- Ga$_{3}$AlP$_{4}$ (space group P-43m, No. 215), lithium incorporated on the aluminum sublattice, alloy with an ordered atomic arrangement: r2SCAN (remark: the spin is unsure; this charge state isn't settled) Li site-projected magnetic moment inside the PAW augmentation sphere, defect charge 0 0.04 μB